Calculated properties

substitutional Cl at the O site in an amorphous HfO2 stack between TiN(001) electrodes, distance to the outermost electrode plane 2.4 Å, interface 1, neighbours: 2 Hf, 1 Ti, sheet density 8.6×10¹³ cm⁻² by DFT (PBEsol) (remark: one site in one model; includes a wider rearrangement of the stack; only its sign was checked against measurements) -> change in electron barrier height, ΔΦB,n (positive = higher EWF) -0.08 eV